Calculated properties

crystal, symmetry, system, functional, remark, magnetic moment per atom [μB/atom]
Fe2Al (110), I41/amd, 6.3 Å thick film, HSE06, -, 1.90
CaMnRuSi2, I-4m2, "(100) surface, 7.9 Å film", HSE06, -, 0.70
Co3PtNi3, P63/m, -, r2SCAN+rVV10, -, 1.20
NdIr2Ge2, P4/nmm, -, r2SCAN, doubtful: the cell isn't fully relaxed, 0.67
V2TiMoO8 (010), Immm, 9.8 Å thick film, HSE06, -, 0.33
Ca2Co3O8, C2/m, -, r2SCAN, -, 0.23
ErFe2Si2, I4/mmm, "(100) surface, 7.8 Å film", PBEsol, -, 0.97
NaCl-type PuBi (110), -, 8.9 Å thick film, PBEsol, not the ground state, 2.59
PdCoNiRhO6, R3, -, vdW-DF2, -, 0.20
La2RuAlO6 (11-20), R-3, 5.5 Å thick film, r2SCAN, -, 0.30
FeRh2Al8 (001), Immm, 16.0 Å thick film, r2SCAN, not the ground state, 0.10
Zn3CoTe4O12, P-1, -, r2SCAN, -, 0.15